Calculated properties

C$_{4}$H$_{7}$I$_{2}$NTe$_{2}$ in #9; DFT-HSE06; calculated E$_{g}$: 2.74 eV